We ran r2SCAN with semicore states on an In atom (bonded to 5 O at 2.03 to 2.30 Å) in a-InGaZnO4 (cooling rate 3 K/ps) (defect-free, quenched sample 8) (remark: such values missed their lab check, which had only other elements; a learned potential made the glass) and found that its nuclear quadrupole interaction constant C_Q(¹¹⁵In) is -289 MHz.